Simulation summary

SCAN run on ordered Ta0.5Nb0.5PbS2 (space group #187), 1 + 1 superlattice finished: electronic DOS in a window of about ±0.4 eV centered on the Fermi energy = 0.324 states/eV per atom
DFT (PBEsol) run on Mo2Ni2Cu2AlIr (space group #47), 1 + 1 superlattice finished: electronic DOS in a window of about ±0.4 eV centered on the Fermi energy = 1.003 states/eV per atom
DFT (r2SCAN) run on SrEuSi4 (space group #119) finished: electronic DOS in a window of about ±0.4 eV centered on the Fermi energy = 0.932 states/eV per atom, spin polarization near the Fermi level = 73.06 %, highest spin magnetic moment among all atomic sites = 6.442 Bohr magnetons
RPBE run on Be2Fe2CoNiSi2 (space group #115), 1 + 1 superlattice finished: electronic DOS in a window of about ±0.4 eV centered on the Fermi energy = 0.331 states/eV per atom